Computed values

We ran r2SCAN+rVV10 on a surface Al atom (bonded to 3 N, and to O of the adsorbate; 0.1 Å above the adsorbate-free surface's top heavy atom) beside reacted MoO2Cl2 (split into ClMoO2 (on Al and N) and Cl (on Al)) on clean AlN(10-10) (coverage = 1.08/nm2) (remark: other products may be lower) and found that its shortest bond length Al-N is 1.87 Å, its longest bond length Al-N is 1.95 Å and its bond length Al-O (to the adsorbate) is 1.75 Å.